Task: estimate the r2SCAN+rVV10 result for In2SnBi3 (space group P21/m).
Answer: plasma frequency 5.79 eV, rms Fermi velocity 8.98 ×10⁵ m/s, resistivity times mean free path 14.0 ×10⁻¹⁶ Ω m², lowest plasma frequency 5.12 eV, highest plasma frequency 6.26 eV and resistivity times mean free path along best axis 12.2 ×10⁻¹⁶ Ω m²

Task: estimate the r2SCAN+U+rVV10 shifted to the HSE06 gap result for NpMnI₆ (space group P3̄1m).
Answer: refractive index at long wavelengths 2.19, electronic permittivity 4.79, refractive index at 589 nm 2.52, birefringence at long wavelengths 0.089, birefringence at 589 nm 0.136 and onset of direct absorption at 1 per μm 2.09 eV